Crystal & Case & Method & Remark & Result \\
\hline
trisilylamine adsorbed on bare monoclinic HfO2(001) & coverage 0.95 × 10¹⁴ cm⁻², molecular state & r2SCAN+rVV10 & the surface is metastable, as it has a lower form; at best metastable, as a reacted form is lower in r2SCAN+rVV10; a bond of the surface opens & energy cost of deforming the surface to its adsorbed geometry 1.35 eV; adsorbate distortion energy 2.43 eV; interaction energy (E$_{int}$) of the distorted fragments, adsorbate and surface -5.83 eV; nonlocal dispersion contribution to the adsorption energy -0.45 eV \\
Cl$_2$ on hydroxyl-covered wurtzite ZnO(0001), bridging OH density 5.6 nm⁻² & coverage 0.92 × 10¹⁴ cm⁻², molecular state & r2SCAN+rVV10 & partly dissociated, with a bond stretched by over 18%; the slab has an unscreened polarization field; at best metastable, as a reacted form is lower in r2SCAN+rVV10; a bond of the surface opens & energy cost of deforming the surface to its adsorbed geometry 0.89 eV; adsorbate distortion energy 0.85 eV; interaction energy (E$_{int}$) of the distorted fragments, adsorbate and surface -2.95 eV; nonlocal dispersion contribution to the adsorption energy -0.26 eV; ΔZPE_ads 0.03 eV; highest normal-mode wavenumber of the adsorbate in the harmonic approximation 305 cm^-1 \\
Hf(NMe2)4 adsorbed on InP(100)-(2×2), ending in P dimers with one H each & coverage 0.72 per nm², intact & r2SCAN+rVV10 & - & energy cost of deforming the surface to its adsorbed geometry 0.02 eV; adsorbate distortion energy 0.42 eV; interaction energy (E$_{int}$) of the distorted fragments, adsorbate and surface -1.45 eV; nonlocal dispersion contribution to the adsorption energy -0.70 eV \\
SiH$_2$I$_2$/AlN(10$\bar{1}$0), clean surface & coverage 1.08 × 10¹⁴ cm⁻², molecular state & r2SCAN+rVV10 & at best metastable, as a reacted form is lower in r2SCAN+rVV10 & energy cost of deforming the surface to its adsorbed geometry 1.12 eV; adsorbate distortion energy 2.95 eV; interaction energy (E$_{int}$) of the distorted fragments, adsorbate and surface -7.36 eV; nonlocal dispersion contribution to the adsorption energy -0.47 eV; ΔZPE_ads 0.05 eV; highest normal-mode wavenumber of the adsorbate in the harmonic approximation 2274 cm^-1 \\
EtOH adsorbed on β-Si3N4(0001) with 6.0 Si-H and 6.0 NH per nm² & coverage 0.67 × 10¹⁴ cm⁻², molecular state & r2SCAN+rVV10 & - & energy cost of deforming the surface to its adsorbed geometry 0.15 eV; adsorbate distortion energy 0.01 eV; interaction energy (E$_{int}$) of the distorted fragments, adsorbate and surface -0.70 eV; nonlocal dispersion contribution to the adsorption energy -0.22 eV \\
SiH3(NMe2) adsorbed on α-quartz SiO2(10-10) with 7.6 vicinal silanols per nm² & coverage 0.76 × 10¹⁴ cm⁻², molecular state & r2SCAN+rVV10 & - & energy cost of deforming the surface to its adsorbed geometry 0.32 eV; adsorbate distortion energy 0.06 eV; interaction energy (E$_{int}$) of the distorted fragments, adsorbate and surface -1.14 eV; nonlocal dispersion contribution to the adsorption energy -0.28 eV \\
CO adsorbed on zinc-blende ZnS(110), with one H2S for each top Zn, a third of them split into SH and H & coverage 0.82 per nm², intact & r2SCAN+rVV10 & the surface is metastable, as it has a lower form & energy cost of deforming the surface to its adsorbed geometry 0.00 eV; adsorbate distortion energy 0.00 eV; interaction energy (E$_{int}$) of the distorted fragments, adsorbate and surface -0.19 eV; nonlocal dispersion contribution to the adsorption energy -0.09 eV; ΔZPE_ads 0.02 eV; highest normal-mode wavenumber of the adsorbate in the harmonic approximation 2191 cm^-1 \\
SiH$_3$(NiPr$_2$) adsorbed at the hydroxylated (111) facet of bixbyite-structured In$_2$O$_3$ bearing 3.4 bridging OH groups per nm² & coverage 0.56 × 10¹⁴ cm⁻², molecular state & r2SCAN+rVV10 & at best metastable, as a reacted form is lower in r2SCAN+rVV10; a bond of the surface opens & energy cost of deforming the surface to its adsorbed geometry 0.94 eV; adsorbate distortion energy 1.68 eV; interaction energy (E$_{int}$) of the distorted fragments, adsorbate and surface -3.72 eV; nonlocal dispersion contribution to the adsorption energy -0.53 eV \\
SiMe3(NHSiMe3) adsorbed on GaN(0001), with NH2 on three in four of the top Ga atoms and NH3 on the rest & coverage 0.95 × 10¹⁴ cm⁻², molecular state & r2SCAN+rVV10 & the slab has an unscreened polarization field & energy cost of deforming the surface to its adsorbed geometry 0.01 eV; adsorbate distortion energy 0.05 eV; interaction energy (E$_{int}$) of the distorted fragments, adsorbate and surface -0.64 eV; nonlocal dispersion contribution to the adsorption energy -0.45 eV \\
N2 adsorbed on θ-TaN(0001), with a full layer of NH in the places of the next N & coverage 1.12 per nm², intact & r2SCAN+rVV10 & an idealized termination & energy cost of deforming the surface to its adsorbed geometry 0.00 eV; adsorbate distortion energy 0.00 eV; interaction energy (E$_{int}$) of the distorted fragments, adsorbate and surface -0.12 eV; nonlocal dispersion contribution to the adsorption energy -0.09 eV; ΔZPE_ads 0.01 eV; highest normal-mode wavenumber of the adsorbate in the harmonic approximation 2405 cm^-1 \\
GeH$_4$ on an unsupported h-BN monolayer & coverage 0.74 × 10¹⁴ cm⁻², molecular state & r2SCAN+rVV10 & - & energy cost of deforming the surface to its adsorbed geometry 0.00 eV; adsorbate distortion energy 0.00 eV; interaction energy (E$_{int}$) of the distorted fragments, adsorbate and surface -0.20 eV; nonlocal dispersion contribution to the adsorption energy -0.12 eV; ΔZPE_ads 0.02 eV; highest normal-mode wavenumber of the adsorbate in the harmonic approximation 2168 cm^-1 \\
BCl3 adsorbed on hydroxylated monoclinic ZrO2(-111), with 2.3 terminal OH, 2.3 bridging OH and 2.3 H2O per nm² & coverage 0.75 per nm², intact & r2SCAN+rVV10 & a bond of the surface opens & energy cost of deforming the surface to its adsorbed geometry 2.19 eV; adsorbate distortion energy 2.36 eV; interaction energy (E$_{int}$) of the distorted fragments, adsorbate and surface -6.71 eV; nonlocal dispersion contribution to the adsorption energy -0.45 eV; ΔZPE_ads 0.03 eV; highest normal-mode wavenumber of the adsorbate in the harmonic approximation 1194 cm^-1 \\
Sn(NMe2)4 adsorbed on a free monolayer of WS2 & coverage 0.72 × 10¹⁴ cm⁻², molecular state & r2SCAN+rVV10 & - & energy cost of deforming the surface to its adsorbed geometry 0.00 eV; adsorbate distortion energy 0.14 eV; interaction energy (E$_{int}$) of the distorted fragments, adsorbate and surface -0.86 eV; nonlocal dispersion contribution to the adsorption energy -0.65 eV \\
SiH$_3$(NiPr$_2$) on clean Al(111) & coverage 0.91 × 10¹⁴ cm⁻², molecular state & r2SCAN+rVV10 & - & energy cost of deforming the surface to its adsorbed geometry 0.00 eV; adsorbate distortion energy 0.06 eV; interaction energy (E$_{int}$) of the distorted fragments, adsorbate and surface -0.58 eV; nonlocal dispersion contribution to the adsorption energy -0.37 eV \\
Ta(NMe2)5 adsorbed on fluorinated rutile TiO2(110), with 5.2 terminal F and 5.2 bridging F per nm² & coverage 0.87 per nm², intact & r2SCAN+rVV10 & the gap nearly closes, so it's sensitive to the cell and method; the surface is metastable, as it has a lower form; at best metastable, as a reacted form is lower in r2SCAN+rVV10 & energy cost of deforming the surface to its adsorbed geometry 0.57 eV; adsorbate distortion energy 0.75 eV; interaction energy (E$_{int}$) of the distorted fragments, adsorbate and surface -2.95 eV; nonlocal dispersion contribution to the adsorption energy -0.69 eV \\
SiMeCl3 adsorbed on Si(111), with one H on each top Si atom & coverage 0.87 per nm², intact & r2SCAN+rVV10 & - & energy cost of deforming the surface to its adsorbed geometry 0.00 eV; adsorbate distortion energy 0.00 eV; interaction energy (E$_{int}$) of the distorted fragments, adsorbate and surface -0.27 eV; nonlocal dispersion contribution to the adsorption energy -0.22 eV \\
SiHCl$_3$ adsorbed on fluorinated bixbyite Y$_2$O$_3$(111) with 3.1 bridging F per nm² & coverage 0.52 × 10¹⁴ cm⁻², molecular state & r2SCAN+rVV10 & at best metastable, as a reacted form is lower in r2SCAN+rVV10 & energy cost of deforming the surface to its adsorbed geometry 1.47 eV; adsorbate distortion energy 3.32 eV; interaction energy (E$_{int}$) of the distorted fragments, adsorbate and surface -6.79 eV; nonlocal dispersion contribution to the adsorption energy -0.41 eV; ΔZPE_ads 0.03 eV; highest normal-mode wavenumber of the adsorbate in the harmonic approximation 2288 cm^-1 \\
PH$_3$ on Ge(100)-(2×1) bearing a SH–H pair on every dimer in the same-side (non-alternating) arrangement along the row & coverage 0.78 × 10¹⁴ cm⁻², molecular state & r2SCAN+rVV10 & - & energy cost of deforming the surface to its adsorbed geometry 0.03 eV; adsorbate distortion energy 0.00 eV; interaction energy (E$_{int}$) of the distorted fragments, adsorbate and surface -0.26 eV; nonlocal dispersion contribution to the adsorption energy -0.15 eV; ΔZPE_ads 0.04 eV; highest normal-mode wavenumber of the adsorbate in the harmonic approximation 2408 cm^-1 \\
WF6 adsorbed on GaAs(110), with one OH on each top Ga and one H on each top As & coverage 0.74 per nm², intact & r2SCAN+rVV10 & the surface is metastable, as it has a lower form; at best metastable, as a reacted form is lower in r2SCAN+rVV10 & energy cost of deforming the surface to its adsorbed geometry 0.70 eV; adsorbate distortion energy 1.80 eV; interaction energy (E$_{int}$) of the distorted fragments, adsorbate and surface -3.69 eV; nonlocal dispersion contribution to the adsorption energy -0.39 eV \\
CH$_4$ adsorbate on the (110) face of fluorinated rutile GeO$_2$, 5.6 terminal F/nm² and 5.6 bridging F/nm² & coverage 0.93 × 10¹⁴ cm⁻², molecular state & r2SCAN+rVV10 & - & energy cost of deforming the surface to its adsorbed geometry 0.00 eV; adsorbate distortion energy 0.00 eV; interaction energy (E$_{int}$) of the distorted fragments, adsorbate and surface -0.15 eV; nonlocal dispersion contribution to the adsorption energy -0.10 eV; ΔZPE_ads 0.03 eV; highest normal-mode wavenumber of the adsorbate in the harmonic approximation 3147 cm^-1 \\
CF2 adsorbed on TiN(111), with a full layer of F in the places of the next N & coverage 1.08 per nm², intact & r2SCAN+rVV10 & an idealized termination; a bond of the surface opens & energy cost of deforming the surface to its adsorbed geometry 1.38 eV; adsorbate distortion energy 0.01 eV; interaction energy (E$_{int}$) of the distorted fragments, adsorbate and surface -1.72 eV; nonlocal dispersion contribution to the adsorption energy -0.25 eV; ΔZPE_ads 0.08 eV; highest normal-mode wavenumber of the adsorbate in the harmonic approximation 1158 cm^-1 \\
SiMe3(NMe2) adsorbed on bare tetragonal W2N(001), of the β-Mo2N type & coverage 0.68 × 10¹⁴ cm⁻², molecular state & r2SCAN+rVV10 & the surface is metastable, as it has a lower form; at best metastable, as a reacted form is lower in r2SCAN+rVV10 & energy cost of deforming the surface to its adsorbed geometry 0.15 eV; adsorbate distortion energy 0.41 eV; interaction energy (E$_{int}$) of the distorted fragments, adsorbate and surface -2.31 eV; nonlocal dispersion contribution to the adsorption energy -0.79 eV \\
SiH2(NEt2)2 adsorbed on W(110), with half a layer of O in threefold hollows (2×1) & coverage 0.59 per nm², intact & r2SCAN+rVV10 & at best metastable, as a reacted form is lower in r2SCAN+rVV10 & energy cost of deforming the surface to its adsorbed geometry 0.65 eV; adsorbate distortion energy 1.54 eV; interaction energy (E$_{int}$) of the distorted fragments, adsorbate and surface -3.99 eV; nonlocal dispersion contribution to the adsorption energy -1.01 eV \\
dicobalt hexacarbonyl tert-butylacetylene adsorbed on bare In0.5Ga0.5As(110) & coverage 0.51 × 10¹⁴ cm⁻², molecular state & r2SCAN+rVV10 & the alloy is an ordered stand-in & energy cost of deforming the surface to its adsorbed geometry 0.01 eV; adsorbate distortion energy 0.02 eV; interaction energy (E$_{int}$) of the distorted fragments, adsorbate and surface -0.88 eV; nonlocal dispersion contribution to the adsorption energy -0.54 eV \\
H$_2$O$_2$/Cu$_2$O(111), clean surface & coverage 0.81 × 10¹⁴ cm⁻², molecular state & r2SCAN+rVV10 & at best metastable, as a reacted form is lower in r2SCAN+rVV10 & energy cost of deforming the surface to its adsorbed geometry 0.34 eV; adsorbate distortion energy 0.04 eV; interaction energy (E$_{int}$) of the distorted fragments, adsorbate and surface -1.59 eV; nonlocal dispersion contribution to the adsorption energy -0.17 eV; ΔZPE_ads 0.06 eV; highest normal-mode wavenumber of the adsorbate in the harmonic approximation 3613 cm^-1 \\
adsorbed O$_3$ on 4H-SiC(000$\bar{1}$):H with every surface C site bearing one H & coverage 1.02 × 10¹⁴ cm⁻², molecular state & r2SCAN+rVV10 & the gap nearly closes, so it's sensitive to the cell and method & energy cost of deforming the surface to its adsorbed geometry 0.02 eV; adsorbate distortion energy 0.07 eV; interaction energy (E$_{int}$) of the distorted fragments, adsorbate and surface -0.65 eV; nonlocal dispersion contribution to the adsorption energy -0.13 eV; ΔZPE_ads 0.00 eV; highest normal-mode wavenumber of the adsorbate in the harmonic approximation 1088 cm^-1 \\
ZnEt2 adsorbed on clean RuO$_2$(110) & coverage 0.85 × 10¹⁴ cm⁻², molecular state & r2SCAN+rVV10 & the slab's magnetism is unchecked; the slab's magnetism is probably much exaggerated; at best metastable, as a reacted form is lower in r2SCAN+rVV10 & energy cost of deforming the surface to its adsorbed geometry 0.18 eV; adsorbate distortion energy 0.57 eV; interaction energy (E$_{int}$) of the distorted fragments, adsorbate and surface -2.46 eV; nonlocal dispersion contribution to the adsorption energy -0.65 eV \\